With LDA, we obtain for MoReSe4 (P-6m2) (remark: doubtful: it includes the strain energy of another functional's geometry) a ΔEf of -0.4 eV atom⁻¹.
With MACE-MPA-0 (machine-learned potential), we obtain for Co5CuSn2 (Pmm2) a ΔEf of 0.1 eV atom⁻¹.
With PBE+U, we obtain for TmGdFe8B2 (P6/mmm) a ΔEf of -0.2 eV atom⁻¹.
With LDA, we obtain for VMnZn6 (P4/mmm) a ΔEf of -0.1 eV atom⁻¹.
Calculations on SnSSe (P-3m1) with r²SCAN+rVV10 (remark: doubtful: it includes the strain energy of another functional's geometry) yield a ΔEf of -0.5 eV atom⁻¹.
With LDA, we obtain for ordered Ga0.75Al0.25P0.75Sb0.25 (P3m1) a ΔEf of -0.3 eV atom⁻¹.
With PBE, we obtain for ordered HgS0.5Se0.5 (Amm2) (remark: doubtful: it includes the strain energy of another functional's geometry) a ΔEf of 0.1 eV atom⁻¹.
With r²SCAN, we obtain for AlGaO3 (R32) (remark: doubtful: it includes the strain energy of another functional's geometry) a ΔEf of -2.7 eV atom⁻¹.
With PBEsol, we obtain for quartz (SiO2) (P3121) a ΔEf of -2.8 eV atom⁻¹. In the lab, SiO2 (P3121) shows a formation enthalpy of -910.94 kJ/mol (alpha, 298 K).
Calculations on Nb2CoAlS2 (Pm) with LDA (remark: doubtful: it includes the strain energy of another functional's geometry) yield a ΔEf of -0.8 eV atom⁻¹.
With r²SCAN, we obtain for MgCa2TeO6 (Fm-3m) a ΔEf of -2.5 eV atom⁻¹.
Calculations on HfTiNiSi2 (I-4m2) with PBE (remark: doubtful: it includes the strain energy of another functional's geometry) yield a ΔEf of -0.5 eV atom⁻¹.